Computed values

Calculations on a 4-layer stack of WS2 in AbA BcB AbA BcB stacking (sites lettered from the bottom, anions in capitals, doped by two symmetric gates, carriers at 300 K, atoms held fixed) with r²SCAN+rVV10 (remark: not checked against measurements; rough if the carriers fill a light pocket) yield a Fermi level minus the valence band maximum with 3×10¹³ holes per cm² of -96 meV, a Fermi level minus the valence band maximum with 1×10¹³ holes per cm² of -25 meV, a Fermi level minus the valence band maximum with 0.3×10¹³ holes per cm² of 19 meV, a Fermi level minus the conduction band minimum with 0.3×10¹³ electrons per cm² of -83 meV, a Fermi level minus the conduction band minimum with 1×10¹³ electrons per cm² of -38 meV and a Fermi level minus the conduction band minimum with 3×10¹³ electrons per cm² of 15 meV.